{"compound": "wurtzite AlN with Mg on 16.7% of the cation sites and Zr on 16.7% of the cation sites", "system": "(0001) film at +1% biaxial strain, one quasi-random Al32Mg8Zr8N48 cell, single domain", "method": "r2SCAN+rVV10", "remark": "not checked against measurements", "stiffness coefficient C11 [GPa]": 296, "stiffness coefficient C12 [GPa]": 133, "stiffness coefficient C13 [GPa]": 120, "stiffness coefficient C33 [GPa]": 208, "stiffness coefficient C44 [GPa]": 104}
{"compound": "polar Pca2₁ Hf0.5Zr0.5O2 with cation-site fractions of 12.5% Ga and 12.5% Ta", "system": "zero external stress, one Hf12Zr12Ga4Ta4O64 SQS supercell, one domain, index 1 for the long axis and 3 for the polar axis, pointing along P relative to fluorite", "method": "DFT-LDA", "remark": "not checked against measurements", "stiffness coefficient C11 [GPa]": 329, "stiffness coefficient C22 [GPa]": 371, "stiffness coefficient C33 [GPa]": 381, "stiffness coefficient C23 [GPa]": 131, "stiffness coefficient C13 [GPa]": 100, "stiffness coefficient C12 [GPa]": 124}
{"compound": "wurtzite-structure AlN containing 33.3 at.% magnesium and 16.7 at.% vanadium relative to total cations", "system": "single-domain, fully relaxed Al24Mg16V8N48 supercell, one special quasi-random structure", "method": "r2SCAN+rVV10", "remark": "not checked against measurements", "stiffness coefficient C11 [GPa]": 289, "stiffness coefficient C12 [GPa]": 126, "stiffness coefficient C13 [GPa]": 110, "stiffness coefficient C33 [GPa]": 197, "stiffness coefficient C44 [GPa]": 87}
{"compound": "cadmium-doped ZrO2 in the polar Pca2_1 phase, Cd on 3.12% of cation sites with compensating V_O on 1.56% of O sites", "system": "zero external stress, one Zr31CdO63 SQS supercell, one domain, index 1 for the long axis and 3 for the polar axis, pointing along P relative to fluorite", "method": "HSE", "remark": "not checked against measurements", "stiffness coefficient C11 [GPa]": 340, "stiffness coefficient C22 [GPa]": 386, "stiffness coefficient C33 [GPa]": 387, "stiffness coefficient C23 [GPa]": 129, "stiffness coefficient C13 [GPa]": 103, "stiffness coefficient C12 [GPa]": 133}
{"compound": "Ga0.75Sc0.25N (wurtzite), La content 8.33% of cation sites", "system": "single-domain, fully relaxed Ga32Sc12La4N48 supercell, one special quasi-random structure", "method": "r²SCAN", "remark": "not checked against measurements", "stiffness coefficient C11 [GPa]": 249, "stiffness coefficient C12 [GPa]": 132, "stiffness coefficient C13 [GPa]": 109, "stiffness coefficient C33 [GPa]": 224, "stiffness coefficient C44 [GPa]": 66}
{"compound": "wurtzite AlN with Zr on 6.25% of the cation sites and compensating vacancies on 2.08% of the cation sites", "system": "(0001) film at +1% biaxial strain, one quasi-random Al44Zr3N48 cell, single domain", "method": "DFT-LDA", "remark": "not checked against measurements", "stiffness coefficient C11 [GPa]": 344, "stiffness coefficient C12 [GPa]": 135, "stiffness coefficient C13 [GPa]": 116, "stiffness coefficient C33 [GPa]": 277, "stiffness coefficient C44 [GPa]": 113}
{"compound": "erbium-doped HfO2 in the polar Pca2_1 phase, Er on 18.8% of cation sites with compensating V_O on 4.69% of O sites", "system": "zero external stress, one Hf26Er6O61 SQS supercell, one domain, index 1 for the long axis and 3 for the polar axis, pointing along P relative to fluorite", "method": "GGA-PBEsol", "remark": "not checked against measurements; the polar phase is strongly distorted", "stiffness coefficient C11 [GPa]": 321, "stiffness coefficient C22 [GPa]": 392, "stiffness coefficient C33 [GPa]": 393, "stiffness coefficient C23 [GPa]": 131, "stiffness coefficient C13 [GPa]": 110, "stiffness coefficient C12 [GPa]": 117}
{"compound": "polar orthorhombic (Pca21) Hf0.5Zr0.5O2", "system": "(011) film at -3% biaxial strain, one quasi-random Hf16Zr16O64 cell, single domain, axis 1 the long one and 3 along the polarization as counted from fluorite", "method": "r2SCAN+rVV10", "remark": "not checked against measurements", "stiffness coefficient C11 [GPa]": 471, "stiffness coefficient C22 [GPa]": 452, "stiffness coefficient C33 [GPa]": 410, "stiffness coefficient C23 [GPa]": 152, "stiffness coefficient C13 [GPa]": 153, "stiffness coefficient C12 [GPa]": 199}